Simulation summary

## Mn2V2O9 (C2/m)
r2SCAN results
energy of formation: -2.13 eV/atom

## In₂PdLa (Cmcm)
PBE results
density: 8.12 g/cm³
energy above competing phases: -7 meV/atom
cohesive energy: 3.82 eV/atom
states at Fermi level: 0.86 per eV per atom